formula	system	theory	remark	ΔE_rxn of O vacancy filling (½Cl2 reference, charge 0 → +1, EF = EC, negative when favored) [eV]	ΔE_rxn of O vacancy filling (½Cl2 reference, charge +2 → +1, EF = EC, negative when favored) [eV]
Cl_O in low-density a-InGaZnO4 (5.24 g/cm³)	original O-site coordination: 1 Ga + 2 In at 1.82, 2.15 and 2.19 Å, respectively	DFT-r2SCAN	a learned potential made the glass; not checked against measurements; one site in one model	-2.92	-3.42